crystal  method  remark  E_seg relative to the most stable bulk Al site (negative = bound) [eV]
Si grain-boundary diffusion in fcc Al along the Σ5 (310)[001] symmetric tilt boundary  RPBE  the same calculation in r2SCAN missed its lab check  -0.21